DFT results

crystal & space group & system & theory & remark & result \\
\hline
GaAs & F-43m & Si on As's site at the extrinsic stacking fault on (111), charge -1, relative to its site in the bulk on the polar fault's lower-energy side & r2SCAN (VASP) & not checked against measurements; uncertain by about 0.005 eV from the potential step across the fault & site energy (1.2 Å from the fault's middle towards the cation face, in cubic stacking) 0.008 eV; site energy (2.0 Å from the fault's middle towards the anion face, in hexagonal stacking) 0.022 eV; site energy (4.5 Å from the fault's middle towards the cation face, in hexagonal stacking) 0.023 eV; site energy (5.3 Å from the fault's middle towards the anion face, in cubic stacking) 0.007 eV; site energy (8.6 Å from the fault's middle towards the anion face, in cubic stacking) -0.001 eV \\
Si & Fd-3m & Ge on Si's site at the extrinsic stacking fault on (111), charge 0, relative to its site in the bulk & HSE06 on r2SCAN geometries (VASP) & not checked against measurements & site energy (1.2 Å from the fault's middle, in cubic stacking) 0.006 eV; site energy (2.0 Å from the fault's middle, in hexagonal stacking) -0.014 eV; site energy (4.3 Å from the fault's middle, in hexagonal stacking) -0.014 eV \\
SiC & P6$_3$mc & interstitial helium atom at a (0001) fault with stacking sequence (4,1), charge state 0 in 4H, measured from its energetically preferred site in the bulk crystal, Zhdanov numbers listed towards the Si-terminated face & r2SCAN (VASP) & not checked against measurements & site energy (0.9 Å from the fault's middle towards the cation face, beside 4 Si) 0.575 eV; site energy (0.9 Å from the fault's middle towards the anion face, beside 4 C) 1.098 eV; site energy (1.6 Å from the fault's middle towards the cation face, beside 4 C) 1.093 eV; site energy (1.6 Å from the fault's middle towards the anion face, beside 4 Si) 0.578 eV; site energy (3.7 Å from the fault's middle towards the cation face, beside 3 Si and 3 C) -0.009 eV; site energy (8.5 Å from the fault's middle towards the cation face, beside 4 Si) 0.592 eV \\
AlSb & F$\bar{4}$3m & Y_Al at the (111) intrinsic stacking fault, q = 0, with respect to the same defect in the bulk & HSE06 on r2SCAN geometries (VASP) & not checked against measurements & site energy (0.5 Å from the fault's middle towards the cation face, in hexagonal stacking) -0.119 eV; site energy (3.1 Å from the fault's middle towards the anion face, in hexagonal stacking) -0.047 eV \\
Ge & Fd$\bar{3}$m & Ge-site Bi at the (111) ESF, q = +1, with respect to the same defect in the bulk & HSE06 on r2SCAN geometries (VASP) & not checked against measurements & site energy (1.2 Å from the fault's middle, in cubic stacking) -0.012 eV; site energy (2.0 Å from the fault's middle, in hexagonal stacking) -0.065 eV \\
InP & F-43m & Tl on In's site at the intrinsic stacking fault on (111), charge 0, relative to its site in the bulk & PBEsol on rescaled r2SCAN geometries (VASP) & not checked against measurements & site energy (0.4 Å from the fault's middle towards the cation face, in hexagonal stacking) 0.010 eV; site energy (3.0 Å from the fault's middle towards the anion face, in hexagonal stacking) 0.001 eV \\
C & Fd-3m & Tl on C's site at the intrinsic stacking fault on (111), charge -1, relative to its site in the bulk & HSE06 on r2SCAN geometries (VASP) & not checked against measurements & site energy (0.3 Å from the fault's middle, in hexagonal stacking) -1.070 eV; site energy (1.8 Å from the fault's middle, in hexagonal stacking) -0.425 eV \\
Al (aluminum) & Fm$\bar{3}$m, cubic & Al-site Bi at the (111) ISF, relative to the bulk site & r2SCAN (VASP) & not checked against measurements & site energy (1.2 Å from the fault's middle, in hexagonal stacking) -0.154 eV; site energy (3.5 Å from the fault's middle, in cubic stacking) -0.025 eV; site energy (5.8 Å from the fault's middle, in cubic stacking) -0.029 eV; site energy (10.4 Å from the fault's middle, in cubic stacking) 0.004 eV \\